Q: What does r2SCAN+rVV10 with HSE06 band edges give for cubic InP(110) contacted by hexagonal TaB2(10-11) (remark: this method failed a lab check: a barrier's change between two metals on one substrate)?
A: The Ec − EF at the interface is 0.416 eV and the EF − Ev at the interface is 0.966 eV.

Q: What does r2SCAN+rVV10 with HSE06 band edges give for C2/m NbSb2(20-1) on F-43m ZnS(110) (remark: this method failed a lab check: a barrier's change between two metals on one substrate)?
A: The Ec − EF at the interface is 1.75 eV and the EF − Ev at the interface is 1.65 eV.

In experiments on Ag on Ge, the Schottky barrier for electrons is 0.54 eV (300 K, n-type, highest reported value).
Task: estimate the r2SCAN with HSE06 band edges result for Ag deposited on Ge(100).
Answer: Ec − EF at the interface 0.701 eV and EF − Ev at the interface -0.0481 eV

Q: What does r2SCAN with HSE06 band edges give for PtGe deposited on Si(100)?
A: The Ec − EF at the interface is 0.551 eV and the EF − Ev at the interface is 0.568 eV.

Task: estimate the r2SCAN+rVV10 with HSE06 band edges result for the Pd(100)–1L MoSSe (Se side down) interface (remark: this method failed a lab check: a barrier's change between two contacts, against spectra).
Answer: Ec − EF at the interface 1.14 eV and EF − Ev at the interface 0.812 eV

Task: estimate the r2SCAN+rVV10 with HSE06 band edges result for monolayer SnSe2 on In(101) (remark: this method failed a lab check: a barrier's change between two contacts, against spectra).
Answer: Ec − EF at the interface 0.0416 eV and EF − Ev at the interface 1.39 eV

Q: What does r2SCAN+rVV10 with HSE06 band edges give for hexagonal CrSi2(10-10) contacted by hexagonal Mg(10-11) (remark: this method failed a lab check: a barrier's change between two metals on one substrate)?
A: The Ec − EF at the interface is 1.04 eV and the EF − Ev at the interface is 0.343 eV.

Task: estimate the r2SCAN+rVV10 with HSE06 band edges result for P63/mmc Re(0001) on P21 Te2O5(001) (remark: this method failed a lab check: a barrier's change between two metals on one substrate).
Answer: Ec − EF at the interface 0.716 eV and EF − Ev at the interface 2.62 eV